* YAG (Y$_{3}$Al$_{5}$O$_{12}$), P$_{\mathrm{Al}}$ defect, substitutional on Wyckoff letter d (multiplicity 24), surrounded by 4 oxygen atoms averaging 1.77 Å away: r²SCAN with HSE06 band edges (remark: the host's gap may be too narrow) ε(0/2+) − E$_{v}$ 5.15 eV, E$_{c}$ − ε(0/2+) 1.10 eV
* amorphous In2O3, O atom (bonded to 3 In; 2.82 Å from the defect) at an O vacancy (charge 0; the missing O was bonded to 3 In; nearest metals In at 1.5 Å, In at 2.0 Å, In at 2.3 Å, In at 3.4 Å and In at 3.6 Å): r²SCAN (remark: such values missed their lab check; a learned potential made the glass; it may ionize in a larger cell) ¹⁷O NMR quadrupolar coupling parameter C_Q 4.38 MHz, η (EFG) 0.81
* gas-phase dissociative ionization e⁻ + FeCpEt(CO) → FeCp(CO)⁺ + C2H5 + 2 e⁻: B2GP-PLYP-D3(BJ)//ωB97X-D3(BJ) (remark: not checked against measurements; a ground state's spin is unsure) reaction threshold energy from thermochemistry at 0 K 9.43 eV
* polar o-HfO$_{2}$ co-doped on the cation sublattice with Al (6.25%) and V (6.25%), zero external stress, one Hf$_{28}$Al$_{2}$V$_{2}$O$_{64}$ SQS supercell, one domain, index 1 for the long axis and 3 for the polar axis, pointing along P relative to fluorite: LDA (remark: not checked against measurements; uncertain, as one strain is very soft) d$_{33}$ -2.6 pm/V, d$_{31}$ -5.4 pm/V, d$_{32}$ -1.6 pm/V, d$_{15}$ -3.2 pm/V, d$_{24}$ 10.6 pm/V
* alpha-Al$_{2}$O$_{3}$ (#167), Cu$_{\mathrm{i}}$ defect, global-minimum configuration found for each charge state: DD-r²SCAN (remark: not checked against measurements) relaxation volume for q = +2, E$_{F}$ at the VBM 11.5 Å³, relaxation volume (charge state +2, electron reservoir at the CBM) 27.6 Å³
* oxygen-transfer redox reaction MoO$_{2}$I$_{2}$(g) + CO(g) → MoOI$_{2}$(g) + CO$_{2}$(g): CCSD(T)//ωB97X-D3(BJ) (remark: the same calculation in ωB97M-V missed its lab check on activation energies; its basis overbinds saddles with such heavy atoms, so the barrier is probably too low) H(TS) − H(separated reactants) at 298 K on the singlet (S = 0) surface 129.1 kJ mol⁻¹
* planar-constrained hexagonal h-AlN with 20.8% of the cations replaced by B, fully relaxed Al$_{38}$B$_{10}$N$_{48}$ supercell, one special quasi-random structure: r²SCAN+rVV10 average AIM (Bader) charge of Al 2.52 e, average AIM (Bader) charge of B 2.25 e, average AIM (Bader) charge of N -2.46 e
* gas-phase reaction InH2(nPr) → InH3 + propene: r²SCAN-D4//PBE0-D3(BJ) (remark: not checked against measurements) Δ‡H at 298 K (one step) 116.9 kJ mol⁻¹
* amorphous multicomponent oxide with In, Ga and Zn cations in a mole ratio of 3:1:2, O atom (bonded to 2 In and 2 Zn; 3.16 Å from the defect) at an O vacancy (charge 0; the missing O was bonded to 3 In and 1 Zn; nearest metals Zn at 1.5 Å, In at 2.0 Å, In at 2.4 Å, In at 2.7 Å and In at 3.4 Å): HSE06 on r²SCAN geometries (remark: such values missed their lab check; a learned potential made the glass; includes a lasting rearrangement of the glass) ¹⁷O NMR quadrupolar coupling parameter C_Q 1.14 MHz
* amorphous multicomponent oxide with In, Ga and Zn cations in a mole ratio of 2:3:1, Zn atom (neighbours O at 1.96, 2.00, 2.04 and 2.06 Å; nearest metal In at 2.77 Å; 1.62 Å from the defect) at an O vacancy (charge +1; the missing O was bonded to 2 In, 1 Ga and 1 Zn; nearest metals Zn at 1.6 Å, In at 1.9 Å, In at 2.4 Å, Ga at 2.6 Å and Ga at 3.7 Å): LAK on r²SCAN geometries (remark: not checked against measurements; a learned potential made the glass; it may ionize in a larger cell; the isotropic part lacks core polarization; this form is never the stable one in HSE06) isotropic part of the ⁶⁷Zn hyperfine interaction 45.8 MHz, ⁶⁷Zn hyperfine tensor eigenvalue closest to zero 40.7 MHz, ⁶⁷Zn HFC tensor principal value of intermediate magnitude 43.1 MHz, principal ⁶⁷Zn hyperfine coupling constant of largest magnitude 53.6 MHz
* Ni5Ga3Sn2 (Cmcm), r2SCAN structure, axes a < c < b: r²SCAN with spin–orbit coupling + Boltzmann transport with a constant mean free path (remark: not checked against measurements) orbital MR (B ⊥ I, Bλ = 100 T nm, three-axis average) 3.6 %, orbital MR (B ⊥ I, Bλ = 1000 T nm, three-axis average) 70 %, orbital magnetoresistance with field parallel to current (average of three axes, B times mean free path = 100 T nm) 1.6 %, orbital magnetoresistance with field parallel to current (average of three axes, B times mean free path = 1000 T nm) 21 %
* Ni$_{3}$Si (#221), H$_{\mathrm{i}}$ diffusion, quantum tunnelling not included: RPBE + harmonic transition-state theory on rescaled r²SCAN geometries and vibrations (remark: not checked against measurements) log10 of the diffusion coefficient in m²/s at 100 °C -22.0, log10 of the diffusion coefficient in m²/s at 400 °C -14.5, log10 of the diffusion coefficient in m²/s at 800 °C -11.0, apparent activation energy of the diffusion coefficient at 400 °C 1.25 eV, log10 of the diffusion pre-exponential factor D$_{0}$ (m²/s) at 400 °C -5.1
* amorphous HfO2 with 6.7 OH per nm², reaction HfCp2Cl2 → HfC10H10Cl* + Cl* (HfCp2Cl2 = dichlorobis(cyclopentadienyl)hafnium), 1.19 nm² cell, gas at 10 Pa: transition-state theory on ωB97M-V//r²SCAN+rVV10 (remark: r2SCAN+rVV10 missed its lab check on sticking probabilities; one patch of a glass that a learned potential made; the product can fall back, so it assumes a further step that takes 1 s; the saddle covers only part of the step; with estimated vibrations) log10 of the net rate per site in s⁻¹ at 150 °C, ignoring competing reactions -3.0, log10 of the net rate per site in s⁻¹ at 250 °C, ignoring competing reactions -1.5, log10 of the net rate per site in s⁻¹ at 350 °C, ignoring competing reactions -3.4, log10 of the net rate per site in s⁻¹ at 450 °C, ignoring competing reactions -5.0
* diamond cubic Si, Sn$_{\mathrm{Si}}$–Ga$_{\mathrm{Si}}$ complex, charge 0, spin 1/2, about C3v symmetry, nucleus: Si with 4 Si at 2.35 to 2.36 Å, 5.97 Å from the atom with the most spin, mean of 3 alike: DD-PBE0 on HSE06 geometries (remark: probably depends on the cell's size; the isotropic part lacks core polarization) isotropic part of the ²⁹Si hyperfine tensor -6.34 MHz, anisotropic ²⁹Si hyperfine constant b (A∥ = a + 2b) -4.09 MHz
* slab model of the orthorhombic Pca21 HfO$_{2}$ (001) surface (free-standing, 6 cation layers), c as the polar axis, (1×2) cell, adsorbates: 2 OH⁻ (positive face) and 2 H⁺ (negative face), defects per 52 Å² cell: 2 Al_Hf and 1 V_O, dopant site: outermost cation layer at the positive polar face: r²SCAN on r²SCAN+rVV10 geometries (remark: the same calculation in r2SCAN+rVV10 missed its lab check; includes a lasting rearrangement of the host; the doped film is only metastable with the dopants in the middle) Al segregation energy with respect to the middle of the slab (negative values favor segregation) -0.709 eV per Al
* GaN in the wurtzite structure with 4.17% of its cations and 4.17% of its nitrogen atoms removed to form compensating vacancies, mechanically free, Ga$_{46}$N$_{46}$ cell, homogeneous polarity inversion along the layered hexagonal pathway: r²SCAN+rVV10 (remark: this method missed its lab check; real films switch at far lower fields) intrinsic coercive field from the maximum slope of the switching path, forward 39.1 MV/cm, intrinsic coercive field from max. dE/dP along the path, backward switching 39.3 MV/cm
* amorphous-phase InGaZnO$_{4}$, O atom (bonded to 1 Ga and 2 Zn; 3.58 Å from the defect) at interstitial H (charge +1; as a hydroxyl; nearest metals Zn at 2.3 Å, Zn at 2.5 Å, In at 2.5 Å, In at 2.6 Å and In at 2.8 Å): r²SCAN (remark: not checked against measurements; a learned potential made the glass; without the cell's charged background, about 0.2 eV higher per unit of positive charge; with the core hole its sign may differ) initial-state O 1s core-level shift (CLS) from the mean O binding energy in the defect-free film -0.52 eV, change in the atom's initial-state O 1s binding energy on introducing the defect 0.07 eV
* an O vacancy near the interface of amorphous SiO2 on amorphous InGaZnO4, 3.0 Å into the amorphous SiO2 from interface 2, at a site bonded to 2 Si: HSE (remark: one site in one model; a metastable level; this method missed its lab check) (+1/0) charge transition level above the VBM of amorphous InGaZnO$_{4}$ 2.47 eV, (+1/0) charge transition level below the CBM of amorphous InGaZnO$_{4}$ 0.15 eV, (+1/0) charge transition level above the VBM of amorphous SiO$_{2}$ 3.43 eV, (+1/0) charge transition level below the CBM of amorphous SiO$_{2}$ 4.04 eV
* free-standing pentagonal PdS$_{2}$ ML with O on one S site: rev-vdW-DF2 (remark: a lower bound, as the guest's own compounds aren't counted; not checked against measurements) formation energy at q = 0 under sulfur-rich conditions with O$_{2}$ gas as the oxygen source -0.30 eV, formation energy at q = 0 under palladium-rich conditions with O$_{2}$ gas as the oxygen source -0.59 eV
* amorphous indium-zinc oxide (1:1 In:Zn), Zn atom (bonded to 4 O at 1.91 to 2.03 Å) (the 3rd highest in coupling of 3 such), defect-free quenched configuration #1: r²SCAN (remark: such values missed their lab check; a learned potential made the glass) ⁶⁷Zn C_Q -18.1 MHz, η (EFG) 0.60
* gaseous FeOCl⁺, quintet, cation of: chlorooxoiron: r²SCAN-D4//ωB97X-D3(BJ) (remark: the triplet is spin-contaminated, so the true gap may differ much) quintet-to-triplet electronic energy change 0.64 eV
* gaseous ZrHF, name: fluorohydridozirconium: B2GP-PLYP-D3(BJ)//ωB97X-D3(BJ) (remark: the singlet is spin-contaminated, so the true gap is probably about twice this) ΔE(triplet → singlet) excluding zero-point energy 0.14 eV
* Si$_{0.5}$Ge$_{0.5}$(100)-2×1 with 1 ML of H (one on every dimer atom), surface Ge atom (bonded to H and 2 Ge, and to Hf of the adsorbate; 0.2 Å above the adsorbate-free surface's top heavy atom) beside reacted Hf(OMe)4 (inserted into a surface Ge-Si bond), coverage = 0.82/nm2: r²SCAN ΔSCF on r²SCAN+rVV10 geometries (remark: its lab check passed, but had no case like this; one random arrangement of the alloy; a 3p hole stands in for the 3d one; other products may be lower) Ge 3d5/2 core-level binding energy (CLBE, from the surface's pre-adsorption vacuum level, aligned to one measured peak) 33.24 eV, Ge 3d5/2 binding energy shift relative to the substrate peak -0.40 eV, initial-state term of ΔE$_{B}$(Ge 3d5/2) relative to the substrate line -0.60 eV, final-state term of ΔE$_{B}$(Ge 3d5/2) relative to the substrate peak 0.20 eV
* free-standing Hf$_{0.5}$Zr$_{0.5}$O$_{2}$ slab (parent phase: tetragonal P42/nmc, orientation: (101), cation layers: 10), indexing cell: 3.6 × 3.6 × 5.2 Å, cation order: alternating Hf/Zr planes, adsorbates: none: PBEsol on r²SCAN+rVV10 geometries (remark: not checked against measurements) E$_{surf}$ (mean of both faces) 1.22 J/m², energy with respect to the bulk monoclinic (P21/c) phase 277.8 meV per cation, E$_{rel}$ of the parent crystal (reference: bulk monoclinic P21/c) 106.6 meV per cation, absolute electrostatic potential energy difference between the vacuum regions on either side of the slab 0.02 eV
* m-phase ZrO$_{2}$ (P21/c) containing lanthanum at 6.25% and niobium at 6.25% of all cations, fully relaxed Zr$_{28}$La$_{2}$Nb$_{2}$O$_{64}$ supercell, one special quasi-random structure: r²SCAN+rVV10 effective coordination number of O 3.3, mean bond distance of O to its bonded neighbours 2.143 angstrom
* F on O's site in amorphous In-Ga oxide (In:Ga = 3:1), at an O site originally bonded to Ga at 2.01 Å, In at 2.07 Å, In at 2.08 Å, In at 2.28 Å: r²SCAN (remark: a learned potential made the glass; not checked against measurements; one site in one model) energy of reaction of ½F$_{2}$ with the oxygen vacancy of charge 0 to give a filled site of charge +1 (Fermi level at the bottom of the conduction band, negative if energetically favourable) -4.26 eV, energy of reaction of ½F$_{2}$ with the oxygen vacancy of charge +2 to give a filled site of charge +1 (Fermi level at the bottom of the conduction band, negative if energetically favourable) -3.44 eV
* bare copper(111), reaction HfI4 → HfI3* + I* at a full inhibitor layer of acetylacetone (enol) (bound by Hacac → C5H7O2* + ½ H2; 2.7 per nm²), supercell area of 1.48 nm²: r²SCAN+rVV10 (remark: not checked against measurements; the inhibitors move aside, over an unknown barrier) reaction energy with the products still adsorbed, referenced to the separated reactants -3.01 eV
* the gas-phase reaction CHCF → CHC + F: a collision-limit estimate on PBE0-D3(BJ) with Lindemann falloff (remark: not checked against measurements) lg(k$_{upper}$ / s⁻¹) at 300 °C, 100 Pa of N$_{2}$ -36.2
* Mo(110) with adsorbed HF: RPBE//rev-vdW-DF2 (remark: the same calculation in rev-vdW-DF2 missed its lab check on binding energies) Gibbs adsorption energy within the harmonic approximation at 200 °C and 10 Pa 0.89 eV, Gibbs adsorption energy within the harmonic approximation at 300 °C and 10 Pa 1.08 eV, Gibbs adsorption energy within the harmonic approximation at 400 °C and 10 Pa 1.27 eV
* adsorbate-free InN(10-10), reaction NH3(g) → NH2* + H* (dissociative adsorption; NH2 goes to the In atom and H to the N atom) at two bonded surface atoms (bare In and bare N), surface supercell of 1.61 nm²: r²SCAN+rVV10 Bader charge of reacting In (TS) 1.57 e, Bader charge of reacting H (TS) 0.49 e
* interstitial H near the interface of SiO2 on the polar faces of GaN, 5.0 Å into the GaN from interface 1, the Ga face, (0001), of GaN against SiO2, bonded to 1 N at charge +1, bonded to 3 Ga at charge -1: HISS (remark: one site in one model; shallow levels aren't counted) stable charge state q at E$_{F}$ = E$_{V}$ (GaN) 1 e, stable charge state at the CBM of GaN -1 e
* neutral F atom interacting with a neutral Ru atom in vacuum, lowest-lying state found, measured from the free-atom dissociation limit: scalar-relativistic r²SCAN (remark: not checked against measurements) interaction energy at a separation of 0.2 Å 7508.5 eV, interaction energy at a separation of 0.25 Å 4665.4 eV, interaction energy at a separation of 0.3 Å 3034.8 eV, interaction energy at a separation of 0.35 Å 2066.3 eV, interaction energy at a separation of 0.4 Å 1465.8 eV, interaction energy at a separation of 0.45 Å 1070.9 eV